At the CHGNet 0.3.0 (machine-learned potential) level, the (010) TiTaMo3 surface (Fmm2) (slab thickness = 9.1 Å) shows a surface energy of 1.75 J/m².
According to PET-MAD-S 1.6 (machine-learned potential), the (100) TaNb2Mo5 surface (I4/mmm) (slab thickness = 6.7 Å) has a surface energy of 2.82 J/m².